Simulation summary

With PBEsol, we obtain for the (10-10) surface of Sn2NiF6 (P-3) (10.1 Å film) an ionisation energy of 5.50 eV.
Calculations on a 2D slab of CuC4N2H4Cl2 with r2SCAN+D3(BJ)-ATM yield an ionisation energy of 5.87 eV.
Calculations on the (11-20) facet of KLaS2 (No. 166) (4.2 Å film) with PBEsol yield an ionisation energy of 4.74 eV.
With r²SCAN, we obtain for the (11-20) facet of NaAcPo2 (No. 166) (4.8 Å film) an ionisation energy of 5.00 eV.
With rVV10, we obtain for a 2D slab of Mo2SeTe3 (No. 8) (3 layers) (remark: doubtful) an ionisation energy of 5.22 eV.
Calculations on the (001) facet of Na2Cu2ZrS4 (No. 12) (19.5 Å film) with HSE06 yield an ionisation energy of 3.24 eV.
Calculations on a sheet of SnGeSTe (Pm) (2 layers) with rVV10 (remark: doubtful) yield an ionisation energy of 5.06 eV.
Calculations on the (100) surface of Na4OI2 (I4/mmm) (4.6 Å film) with HSE06 yield an ionisation energy of 5.25 eV.
With r2SCAN+D3(BJ), we obtain for a 2D slab of orthorhombic SiP2 (No. 62) (1 layer) an ionisation energy of 5.88 eV.
Calculations on the (110) facet of RbK2P (No. 225) (11.2 Å film) with PBEsol yield an ionisation energy of 2.38 eV.
Calculations on the (11-20) facet of SrCuAs (No. 187) (6.2 Å film) with HSE06 (remark: doubtful: this k-mesh is coarse for a metal) yield an ionisation energy of 3.70 eV.
With r2SCAN+D3(BJ), we obtain for a 2D slab of HfZrSnSe6 (No. 146) (2 layers) an ionisation energy of 6.15 eV.
Calculations on the (001) facet of Mo2VO6 (No. 136) (4.2 Å film) with r²SCAN yield an ionisation energy of 5.15 eV.
Calculations on a neutral Sn monovacancy (VSn) in a sheet of SnPtS2Se2 (36-atom cell) with r²SCAN (remark: doubtful) yield an ionisation energy of 5.51 eV.
Calculations on the (100) facet of MgAc2O4 (No. 139) (5.9 Å film) with HSE06 yield an ionisation energy of 4.11 eV.
Calculations on the (001) facet of LaCrS3 (No. 62) (13.0 Å film) with HSE06 yield an ionisation energy of 5.08 eV.